HSE12s run on YRh4Ga2Al (space group R-3m), (10-10) surface, 5.0 Å film finished: work function φ = 3.88 eV
HSE06 run on orthorhombic perovskite SrNbO3(001) surface, d_slab = 11.3 Å finished: work function φ = 2.71 eV
r²SCAN run on LaYPt2(010) surface (space group Amm2, No. 38), d_slab = 5.7 Å finished: work function φ = 3.32 eV
r²SCAN run on Sc3MnC3(001) surface (space group Cmcm, No. 63), d_slab = 4.7 Å finished: work function φ = 3.40 eV
r²SCAN run on Pd2PtGe2(100) surface (space group Cmc2_1, No. 36), d_slab = 3.8 Å finished: work function φ = 4.78 eV
PBEsol run on MgTi2C(10-10) surface (space group P6_3/mmc, No. 194), d_slab = 13.3 Å finished: work function φ = 3.22 eV
HSE03 run on Mn2TiS4(110) surface (space group C2/m, No. 12), d_slab = 9.4 Å (remark: doubtful) finished: work function φ = 5.18 eV
HISS run on Mg3RhCu2 (space group P4/mmm), (110) surface, 8.9 Å film finished: work function φ = 3.99 eV
r²SCAN run on Mg2HfZn3, slab model of the (101) surface, approx. thickness: 12 Å, orientation: {310} (parent cubic basis), substitution: In for outermost Mg finished: work function φ = 4.38 eV
SOGGA run on YRu2CP(100) surface (space group Cmcm, No. 63), d_slab = 7.5 Å finished: work function φ = 4.06 eV
r²SCAN run on TiTaSi, slab model of the (100) surface, film thickness ~11 Å, plane indexed on the ordered lattice, Zr replacing the outermost Ti atoms finished: work function φ = 3.93 eV
LDA run on Pt4Pd3(010) surface (space group Immm, No. 71), d_slab = 3.9 Å finished: work function φ = 5.66 eV
HISS run on La2AgF8(010) surface (space group C2/m, No. 12), d_slab = 16.9 Å finished: work function φ = 6.61 eV
BLYP run on MgRuO4, slab model of the (001) surface, thickness ≈ 10 Å, indices referred to the ordered cell finished: work function φ = 5.59 eV
optB86b-vdW run on SrPdAl3(100) surface (space group I4mm, No. 107), d_slab = 6.5 Å finished: work function φ = 3.62 eV
PBEsol run on LiCrSe2, slab model of the (11-20) surface, approx. thickness: 7 Å, orientation: {110} (parent cubic basis), substitution: Na for outermost Li finished: work function φ = 3.99 eV